Simulation summary

ScPd6Te (P4/mmm); r2SCAN; nearest-neighbour Pd–Pd distance 2.81 angstrom; nearest-neighbour Sc–Pd distance 2.81 angstrom; nearest-neighbour Pd–Te distance 2.83 angstrom
tetragonal ZrCrPt₁₄ (P4/mmm, tetragonal); r2SCAN; nearest-neighbour Pt–Pt distance 2.76 angstrom; nearest-neighbour Cr–Pt distance 2.77 angstrom; nearest-neighbour Zr–Pt distance 2.78 angstrom
orthorhombic La₈Al₂Sn (Immm, orthorhombic); r2SCAN; nearest-neighbour La–La distance 3.01 angstrom; nearest-neighbour La–Al distance 3.28 angstrom; nearest-neighbour La–Sn distance 3.43 angstrom
Na3Fe(SO4)3 (R-3); r²SCAN+U; nearest-neighbour S–O distance 1.45 angstrom; nearest-neighbour Fe–O distance 1.99 angstrom; nearest-neighbour Na–O distance 2.28 angstrom
tetragonal Nb₄NiAs (P4/mcc, tetragonal); r2SCAN; nearest-neighbour As–As distance 2.53 angstrom; nearest-neighbour Ni–Ni distance 2.53 angstrom; nearest-neighbour Nb–Ni distance 2.60 angstrom
HfTiGa2 (P4/mmm); r2SCAN; nearest-neighbour Hf–Ga distance 2.87 angstrom; nearest-neighbour Ti–Ga distance 2.87 angstrom
triclinic C₃₂H₃₄Cl₄O₆W₂ (P1̄, triclinic); r²SCAN+rVV10; nearest-neighbour H–C distance 1.08 angstrom; nearest-neighbour C–O distance 1.15 angstrom; nearest-neighbour C–C distance 1.23 angstrom; nearest-neighbour C–Cl distance 1.77 angstrom; nearest-neighbour W–C distance 1.99 angstrom
orthorhombic Mg₂Co₅CuB₂ (Pbam, orthorhombic); r2SCAN; nearest-neighbour Co–B distance 2.02 angstrom; nearest-neighbour Co–Cu distance 2.48 angstrom; nearest-neighbour Mg–B distance 2.51 angstrom
orthorhombic C₂H₇IN₆ (Pna2₁, orthorhombic); r²SCAN+rVV10; nearest-neighbour H–N distance 1.02 angstrom; nearest-neighbour C–H distance 1.09 angstrom; nearest-neighbour N–N distance 1.27 angstrom; nearest-neighbour C–N distance 1.31 angstrom; nearest-neighbour H–I distance 2.51 angstrom
trigonal LiAgGeF₆ (P3̄1c, trigonal); r2SCAN; nearest-neighbour Ge–F distance 1.81 angstrom; nearest-neighbour Li–F distance 2.01 angstrom; nearest-neighbour Ag–F distance 2.46 angstrom
monoclinic Hg₂CrTa₂S₆ (C2/m, monoclinic); r²SCAN+rVV10; nearest-neighbour Cr–S distance 2.40 angstrom; nearest-neighbour Ta–S distance 2.45 angstrom; nearest-neighbour Hg–Hg distance 3.28 angstrom
Ba8NSe3S3 (R-3m); r²SCAN+rVV10; nearest-neighbour Ba–N distance 2.89 angstrom; nearest-neighbour Ba–S distance 3.18 angstrom; nearest-neighbour Ba–Se distance 3.25 angstrom
monoclinic Rb₂PbGeBr₆ (P2₁/c, monoclinic); r²SCAN+rVV10; nearest-neighbour Ge–Br distance 2.78 angstrom; nearest-neighbour Pb–Br distance 2.98 angstrom; nearest-neighbour Rb–Br distance 3.42 angstrom
tetragonal V₂CuSb₃ (P4̄m2, tetragonal); r2SCAN; nearest-neighbour Cu–Sb distance 2.62 angstrom; nearest-neighbour V–Sb distance 2.79 angstrom
tetragonal ZnInAlSe₄ (I4̄, tetragonal); r²SCAN+rVV10; nearest-neighbour Al–Se distance 2.40 angstrom; nearest-neighbour Zn–Se distance 2.46 angstrom; nearest-neighbour In–Se distance 2.60 angstrom
HfMo2 (Fd-3m); r2SCAN; nearest-neighbour Mo–Mo distance 2.67 angstrom; nearest-neighbour Hf–Mo distance 3.13 angstrom
orthorhombic ordered SrHf₀.₂₅Ti₀.₇₅O₃ (Cmmm, orthorhombic); r2SCAN; nearest-neighbour Ti–O distance 1.90 angstrom; nearest-neighbour Hf–O distance 1.99 angstrom; nearest-neighbour Sr–O distance 2.68 angstrom
cubic Ca₂AgGa (Fm3̄m, cubic); r2SCAN; nearest-neighbour Ca–Ag distance 3.18 angstrom; nearest-neighbour Ca–Ga distance 3.18 angstrom
rhombohedral La₂SI₂ (R3̄m, rhombohedral); r²SCAN+rVV10; nearest-neighbour La–S distance 2.90 angstrom; nearest-neighbour La–I distance 3.27 angstrom
triclinic In₂GaTiBr₆ (P1̄, triclinic); r²SCAN+U+rVV10; nearest-neighbour Ti–Br distance 2.56 angstrom; nearest-neighbour Ga–Br distance 3.03 angstrom; nearest-neighbour In–Br distance 3.24 angstrom
orthorhombic CrRuAs₂ (Pmn2₁, orthorhombic); r2SCAN; nearest-neighbour Cr–As distance 2.45 angstrom; nearest-neighbour Ru–As distance 2.47 angstrom
rhombohedral SrSi(BO₃)₂ (R3̄, rhombohedral); r2SCAN; nearest-neighbour B–O distance 1.37 angstrom; nearest-neighbour Si–O distance 1.79 angstrom; nearest-neighbour Sr–O distance 2.54 angstrom
GeS (Fddd); r2SCAN; nearest-neighbour Ge–S distance 2.44 angstrom
orthorhombic ZrCu₅Zn₇ (Imm2, orthorhombic); r2SCAN; nearest-neighbour Cu–Cu distance 2.42 angstrom; nearest-neighbour Cu–Zn distance 2.46 angstrom; nearest-neighbour Zr–Zn distance 2.90 angstrom